Computed values

L12 Ir₃Nb, substitutional scandium impurity at the niobium site, substitution level 1/8 by OFR2 => substitutional energy -0.50 eV
Pd2AsTe (P21/c), Sn substituting for As, 1 in 8 by DFT-PBEsol => substitutional energy -0.43 eV
RhHfGe (#157), substitutional zinc impurity at the germanium site (next to 3 Hf and 6 Rh), substitution level 1/9 by DFT-HSE06 => substitutional energy 0.84 eV
In₂Ag₂Ba (#67), substitutional cesium impurity at the barium site, substitution level 1/6 by r²SCAN+SOC (remark: doubtful: it includes the strain energy of another functional's geometry) => substitutional energy 1.81 eV
InZn₄Ba₂Ge₃ (#115), substitutional cadmium impurity at the indium site, substitution level 1/4 by DFT-PBEsol => substitutional energy 0.31 eV
CdI2-type NiO₂, substitutional ruthenium impurity at the nickel site, substitution level 1/9 by r²SCAN+D3(BJ) => substitutional energy 0.09 eV
Sc3Pd7 (P-1), Cd substituting for Pd (site 4 of 4), 1 in 21 by DFT-HSE06 => substitutional energy 0.70 eV
enargite-type Cu₃PSe₄, substitutional platinum impurity at the copper site (site 2 of 2), substitution level 1/12 by DFT (LDA) (remark: doubtful: it includes the strain energy of another functional's geometry) => substitutional energy 1.14 eV
VTi₂Zr₂N₅ (#166), substitutional hafnium impurity at the zirconium site, substitution level 1/8 by DFT-HSE06 (remark: doubtful: the cells may differ in a second way, such as a distortion that only some of them made, so their differences needn't come from the stated change) => substitutional energy -0.24 eV
InGa5Al2N8 (P-4m2), S substituting for N (next to 1 Al and 3 Ga), 1 in 16 by DFT-PBEsol (remark: doubtful) => substitutional energy 1.72 eV
Ca2Pt3InGa4 (C222), Zn substituting for Ga (site 1 of 3), 1 in 12 by MACE-MPA-0 (machine-learned potential) => substitutional energy 0.34 eV
Al₅InP₄Sb₂ (#156), substitutional germanium impurity at the antimony site (next to 1 Al and 3 In), substitution level 1/6 by DFT-r2SCAN => substitutional energy -0.15 eV
InBi₂S₄I (#12), substitutional arsenic impurity at the sulfur site (next to 1 Bi and 2 In), substitution level 1/24 by DFT-PBEsol => substitutional energy 2.05 eV
InPd₉Nb₂ (#123), substitutional zinc impurity at the palladium site (site 4 of 4), substitution level 1/18 by BLYP (remark: doubtful: it includes the strain energy of another functional's geometry) => substitutional energy 0.39 eV
GaZnCu₂Y₄ (#166), substitutional tin impurity at the gallium site, substitution level 1/4 by DFT-PBEsol => substitutional energy -0.25 eV
MnSrF₅ (#15), substitutional bromine impurity at the fluorine site (site 1 of 3), substitution level 1/20 by WC (remark: not the ground state; doubtful: it includes the strain energy of another functional's geometry) => substitutional energy 2.76 eV
Ta2WV3C6 (P-1), Cr substituting for V (site 2 of 2), 1 in 6 by DFT (LDA) (remark: doubtful: it includes the strain energy of another functional's geometry) => substitutional energy 1.40 eV
Si₁₁C (#115), substitutional phosphorus impurity at the silicon site (site 4 of 6), substitution level 1/44 by SOGGA (remark: doubtful: it includes the strain energy of another functional's geometry) => substitutional energy -0.17 eV
HfSn2S6 (P-3m1), Br substituting for S (site 1 of 3), 1 in 24 by BEEF-vdW => substitutional energy 0.04 eV
AlGa₂In₃As₆ (#6), substitutional lead impurity at the aluminum site, substitution level 1/4 by MS1 (remark: doubtful: it includes the strain energy of another functional's geometry) => substitutional energy 1.78 eV
WAl5 (P6322), Cr substituting for W, 1 in 6 by DFT-HSE06 => substitutional energy 1.68 eV
InYMg (#157), substitutional aluminum impurity at the magnesium site, substitution level 1/9 by DFT-r2SCAN (remark: doubtful: it includes the strain energy of another functional's geometry) => substitutional energy 0.29 eV
ThIr2Ge2 (Cmme), As substituting for Ge (5-fold site), 1 in 12 by DFT-HSE06 => substitutional energy -0.10 eV
AlScO₃ perovskite (#62), substitutional manganese impurity at the scandium site, substitution level 1/8 by DFT-r2SCAN => substitutional energy 5.26 eV
Y6PtTe3S2 (C2/m), Br substituting for S, 1 in 8 by BEEF-vdW (remark: doubtful: it includes the strain energy of another functional's geometry) => substitutional energy 1.84 eV
Ga₉Zn₂Ca₃ (#12), substitutional indium impurity at the gallium site (12-fold site), substitution level 1/18 by PET-OMat-S (machine-learned potential) => substitutional energy 0.04 eV
Cu₇Si (#225), substitutional arsenic impurity at the silicon site, substitution level 1/4 by DFT-HSE06 => substitutional energy 0.35 eV
Li2ScMnSe4 (P2/m), As substituting for Se (next to 3 Li, 2 Mn and 1 Sc), 1 in 16 by DFT-HSE06 (remark: doubtful: it includes the strain energy of another functional's geometry) => substitutional energy 1.83 eV
V₂Ta₄Si₅ (#15), substitutional antimony impurity at the silicon site (next to 3 Si, 5 Ta and 2 V), substitution level 1/20 by r²SCAN+SOC (remark: doubtful: it includes the strain energy of another functional's geometry) => substitutional energy 2.40 eV
ordered In₀.₅Al₀.₅P (#8), substitutional arsenic impurity at the phosphorus site (site 1 of 6), substitution level 1/18 by DFT (LDA) (remark: doubtful: it includes the strain energy of another functional's geometry) => substitutional energy 0.17 eV
CaPtGe (P31m), Sn substituting for Ge, 1 in 9 by DFT-HSE06 => substitutional energy -0.18 eV
TiS (#187), substitutional rhenium impurity at the titanium site, substitution level 1/18 by DFT-PBEsol => substitutional energy 3.63 eV